a Ba3CdO(111) slab [I4/mcm] was studied in r²SCAN+rVV10, where its work function equals 2.41 eV.
The (10-12) surface of LaPdAs [P63/mmc] was studied in r2SCAN meta-GGA, where its work function equals 3.30 eV.
Within r²SCAN+rVV10, a FeIr4(121) slab [I4/m] is found to have a work function of 5.40 eV.
a Ba6RhPt2(102) slab [Pnnm] was studied in r2SCAN meta-GGA, where its work function equals 2.20 eV.
Within DFT (PBEsol), an YMoC2(001) slab [Pnma] is found to have a work function of 4.53 eV.
Within r2SCAN meta-GGA, a Ta3Al2N(520) slab [P4132] is found to have a work function of 3.97 eV.
an Ir2VSn(112) slab [I4/mmm] was studied in r2SCAN meta-GGA, where its work function equals 4.53 eV.
Within r2SCAN meta-GGA, the (10-12) surface of Ta2V3Os [P63/mmc] is found to have a work function of 4.01 eV.
Within r2SCAN meta-GGA, a LaPd2Au(112) slab [Pmma] is found to have a work function of 3.62 eV.
a MgPd2In3(100) slab [Cmcm] was studied in r2SCAN meta-GGA, where its work function equals 3.88 eV.
The (101) surface of Ti2Cr2C3 [C2/m] was studied in r2SCAN meta-GGA, where its work function equals 4.16 eV.
The (012) surface of Pd6Ag5Sb [Immm] was studied in r2SCAN meta-GGA, where its work function equals 4.42 eV.
a ThCr2Si2-type SrPd2Sb2(102) slab [I4/mmm] was studied in r2SCAN meta-GGA, where its work function equals 3.60 eV.
a BaLa2O2(105) slab [I4/mmm] was studied in r2SCAN meta-GGA, where its work function equals 2.46 eV.
Within r2SCAN meta-GGA, an Ir2InB2(105) slab [I4/mmm] is found to have a work function of 4.51 eV.
a MnCuAl2(110) slab [P4/mmm] was studied in r2SCAN meta-GGA, where its work function equals 4.54 eV.